rhombohedral La₄ZnAl₂(101̄1) surface in No. 166, 8.9 Å film by r2SCAN → γ_surf 0.94 J m-2
orthorhombic Pt₆Cu₅Al(010) surface in No. 65, 11.7 Å film by EAM (force field) → γ_surf 2.47 J m-2
rhombohedral PtPd₂Ni₄(112̄0) surface in No. 160, 5.3 Å film by EAM (force field) → γ_surf 2.01 J m-2
orthorhombic Fe₃B₄(010) surface in No. 71, 5.9 Å film by GAM (remark: doubtful: it includes the strain energy of another functional's geometry) → γ_surf 3.33 J m-2
Rh4PtGa5 in P4/mmm, (110) surface, 8.3 Å film by GAM (remark: doubtful: it includes the strain energy of another functional's geometry) → γ_surf 1.45 J m-2
hexagonal Pd₅Zn(101̄0) surface in No. 189, 12.3 Å film by r2SCAN → γ_surf 1.79 J m-2
tetragonal HfCuGe₂(101) surface in No. 129, 6.9 Å film by r2SCAN+SOC (remark: doubtful: it includes the strain energy of another functional's geometry) → γ_surf 1.70 J m-2
tetragonal Mg₄Ag₅Zn(110) surface in No. 123, 6.9 Å film by PET-OMat-S (machine-learned potential) → γ_surf 0.76 J m-2
rhombohedral ScHfN₂(112̄0) surface in No. 166, 6.3 Å film by HSE06 (remark: doubtful: it includes the strain energy of another functional's geometry) → γ_surf 3.14 J m-2
Sc3CuO in Cmcm, (110) surface, 9.4 Å film by r2SCAN → γ_surf 1.48 J m-2
orthorhombic SrNiIn₄(110) surface in No. 63, 8.6 Å film by SOGGA (remark: doubtful: it includes the strain energy of another functional's geometry) → γ_surf 0.99 J m-2
tetragonal B₂NP(100) surface in No. 115, 4.3 Å film by PBEsol → γ_surf 1.87 J m-2
monoclinic Pd₅Au₇(100) surface in No. 12, 12.8 Å film by r2SCAN → γ_surf 1.38 J m-2
AuCuNi3Sn2 in Cm, (010) surface, 9.8 Å film by PBEsol → γ_surf 1.28 J m-2
tetragonal SrMgZnGe₂(100) surface in No. 119, 10.9 Å film by LDA (remark: doubtful: it includes the strain energy of another functional's geometry) → γ_surf 0.98 J m-2
orthorhombic Na₂PdSe₂(100) surface in No. 36, 3.7 Å film by MACE-MPA-0 (machine-learned potential) → γ_surf 0.58 J m-2